1. Na3LiC2O6 (Cm): PBE (remark: doubtful: it includes the strain energy of another functional's geometry) energy of mixing from Na2CO3 and Li2CO3 in the C2/m structure 18.79 meV/atom